Calculated properties

Formula & Symmetry & System & Theory & Result \\
\hline
ZrPdAg & I4mm & (110) surface, slab thickness = 7.4 Å & r2SCAN+SOC & surface energy 1.48 J/m² \\
ordered Hf0.5Zr0.5N & Pmmn & - & DFT (PBEsol) & ΔE_f -1.87 eV per atom \\
MgTaNi2 & P4/mmm & (110) surface, slab thickness = 6.5 Å & r2SCAN meta-GGA & average DOS within approximately ±0.2 eV of the Fermi level 0.621 states/eV per atom \\
Sc2ZrAl5 & I4/mmm & neutral Zr vacancy, 32-atom cell & r2SCAN meta-GGA & average DOS within approximately ±0.4 eV of the Fermi level 0.490 states/eV per atom \\